Calculated properties

Formula; Space group; Functional; Surface energy by the RPA [J/m²]
Tc2Si; I4/mmm, No. 139; RPA on RPBE's orbitals, for r2SCAN's lowest face; 2.63
D024 TiNi3; -; RPA on RPBE's orbitals, for r2SCAN+rVV10's lowest face; 2.62
AcSi; Cmcm; RPA on RPBE's orbitals, for r2SCAN+rVV10's lowest face; 0.79
SrCu2Al3; P6/mmm, No. 191; RPA on RPBE's orbitals, for r2SCAN's lowest face; 1.18
MgVOsIr; F-43m, No. 216; RPA on RPBE's orbitals, for r2SCAN's lowest face; 2.81
half-Heusler MgNiSb; F-43m, No. 216; RPA on RPBE's orbitals, for r2SCAN's lowest face; 1.16
TiNbMo; P3m1, No. 156; RPA on RPBE's orbitals, for r2SCAN's lowest face; 2.54
RhAl2; Fm-3m, No. 225; RPA on RPBE's orbitals, for r2SCAN's lowest face; 1.41
VW; Imma; RPA on RPBE's orbitals, for r2SCAN's lowest face; 3.37
Ca2Pd2Ga; Immm, No. 71; RPA on RPBE's orbitals, for r2SCAN's lowest face; 0.88
TiNiCu; I4mm, No. 107; RPA on RPBE's orbitals, for r2SCAN's lowest face; 2.18
Rh2TlAl; P4/mmm, No. 123; RPA on RPBE's orbitals, for r2SCAN's lowest face; 1.36
ScAlF6; Fm-3m, No. 225; RPA on RPBE's orbitals, for r2SCAN's lowest face; 0.74
fcc Rh; -; RPA on RPBE's orbitals, for r2SCAN's lowest face; 2.72
VTc2Sb; Fm-3m, No. 225; RPA on RPBE's orbitals, for r2SCAN+rVV10's lowest face; 2.14
Li2PtAl2; R-3m, No. 166; RPA on RPBE's orbitals, for r2SCAN's lowest face; 0.87
TiS; P4/nmm; RPA on RPBE's orbitals, for r2SCAN+rVV10's lowest face; 0.34
TiNbNi6; Pmm2, No. 25; RPA on RPBE's orbitals, for r2SCAN's lowest face; 2.51
LiRuAl2; P4/mmm; RPA on RPBE's orbitals, for r2SCAN's lowest face; 1.06
Li3B2N2; Immm, No. 71; RPA on RPBE's orbitals, for r2SCAN+rVV10's lowest face; 0.49
MgO; Fm-3m, No. 225; RPA on RPBE's orbitals, for r2SCAN's lowest face; 1.06
zinc blende BeS; F-43m, No. 216; RPA on RPBE's orbitals, for r2SCAN's lowest face; 0.80
WN; P63/mmc; RPA on RPBE's orbitals, for r2SCAN's lowest face; 1.43
CePa3C4; P4/mmm, No. 123; RPA on RPBE's orbitals, for r2SCAN+rVV10's lowest face; 1.49